First-principles data

compound  case  method  remark  result
the 180° domain wall on (10-10) in wurtzite CdSe  the zigzag inversion boundary IDB*  r2SCAN+rVV10  -  average bond length of Cd in the domain interior 2.643 Å; Cd mean bond length (domain wall) 2.643 Å; ⟨d(Cd)⟩, saddle point of wall motion 2.626 Å
CdZrO3 crystallizing in the ilmenite structure type  R-3 phase, no external stress  r2SCAN+rVV10  not checked against measurements; the ilmenite-type cell's phonons weren't tested  mean bond distance around Cd 2.312 Å; effective number of nearest neighbors around Cd 5.7; mean bond distance around Zr 2.099 Å; effective number of nearest neighbors around Zr 5.8
CdTiO3 in the hexagonal 4H structure  stress-free, space group Cc  r2SCAN+rVV10  not checked against measurements; the 4H hexagonal cell's phonons weren't tested  mean bond distance around Cd 2.275 Å; effective number of nearest neighbors around Cd 5.1; mean bond distance around Ti 1.955 Å; effective number of nearest neighbors around Ti 5.7
CdSnO3 perovskite  Pnma symmetry, no applied stress  r2SCAN+rVV10  not checked against measurements  mean bond distance around Cd 2.343 Å; shortest Cd bond length 2.245 Å; effective number of nearest neighbors around Cd 5.7; maximum Cd displacement from the ideal position 0.27 Å; mean bond distance around Sn 2.065 Å; shortest Sn bond length 2.052 Å